| formula | symmetry | case | functional | result |
|---|---|---|---|---|
| tetragonal CaScSe$_2$ | P4/nmm | - | LDA | N(E) within ~0.2 eV of E$_F$ 0.373 states/eV per atom |
| orthorhombic MgZn$_2$Te$_3$(1 1 0) slab | Cmc2$_1$ | 12.8 Å film | GGA-PBEsol | surface energy 0.30 J/m^2 |
| W6PCl17 | Imm2 | neutral Cl interstitial, 24-atom cell | optB88-vdW | net magnetic moment of the simulation cell (spin only) 1.055 Bohr magnetons; maximum atom-resolved spin moment 0.752 Bohr magnetons |
| tetragonal TiRuRhZn | P4mm | neutral V$_\text{Ti}$ defect, 32-atom cell | r²SCAN | mean radial displacement of the defect's first coordination shell (positive outward) -0.035 Å; maximum host-atom displacement Δr$_{max}$ 0.085 Å |